Simulation summary

[DFT (PBEsol)] Sn2AsTe (R3m, no. 160), Al_As center, 1 out of 7: substitution energy = 0.63 eV
[DFT (PBEsol)] La2Au4Al3Si (P-4m2), Pd substituting for Au (site 1 of 3), 1 in 16: substitution energy = -0.22 eV
[r2SCAN+D3(BJ)] NbMo3S4Se4 (Pmm2, no. 25), Cl_S center (next to 3 Mo), 1 out of 16: substitution energy = 0.23 eV
[GAM] Sr3ScFe2O9 (P-3m1, no. 164), Ba_Sr center (site 2 of 2), 1 out of 9 (remark: doubtful: it includes the strain energy of another functional's geometry): substitution energy = 0.17 eV
[DFT (PBEsol)] Ti3Rh2Au (P4/mmm, no. 123), Zr_Ti center (next to 8 Rh and 4 Ti), 1 out of 12: substitution energy = 0.42 eV
[HSE06 hybrid DFT] Mg2Cd3S3Se2 (Cm, no. 8), N_S center (next to 1 Cd and 3 Mg), 1 out of 9: substitution energy = 4.73 eV
[HSE06 hybrid DFT] Ag6Mo2O7F3Cl (P3m1, no. 156), S_O center (site 2 of 3), 1 out of 14 (remark: doubtful: it includes the strain energy of another functional's geometry): substitution energy = 1.75 eV
[DFT (PBEsol)] zircon ScVO4, Pt_Sc center, 1 out of 6: substitution energy = 10.56 eV
[r2SCAN+rVV10] In2GeSiO7 (Cm, no. 8), Pb_In center, 1 out of 6 (remark: doubtful: it includes the strain energy of another functional's geometry): substitution energy = 2.50 eV
[HSE06 hybrid DFT] chalcopyrite CuGaS2 (I-42d), Al substituting for Cu, 1 in 10 (remark: doubtful: it includes the strain energy of another functional's geometry): substitution energy = 2.87 eV
[r2SCAN meta-GGA] Ta2NbIn2Se6 (C2, no. 5), Hf_Ta center, 1 out of 6 (remark: doubtful: the cells may differ in a second way, such as a distortion that only some of them made, so their differences needn't come from the stated change): substitution energy = -1.05 eV
[DFT (PBEsol)] Cd3Se2Te (P31m), Sb substituting for Cd (next to 4 Se), 1 in 18: substitution energy = 2.13 eV
[BLYP] HfZr3C2N2 (Pmm2), Mo substituting for Zr (site 3 of 3), 1 in 12 (remark: doubtful: it includes the strain energy of another functional's geometry): substitution energy = 2.44 eV
[r2SCAN meta-GGA] Sc5Si3 (P63/mcm), Sn substituting for Sc (15-fold site), 1 in 20: substitution energy = 1.54 eV
[HSE06 hybrid DFT] Ag3PS4 (Pmn2_1, no. 31), Ca_Ag center (site 2 of 2), 1 out of 12 (remark: doubtful: it includes the strain energy of another functional's geometry): substitution energy = -1.57 eV
[HSE06 hybrid DFT] Cu3Al (Pmmn), Ni substituting for Cu (site 2 of 2), 1 in 24: substitution energy = -0.35 eV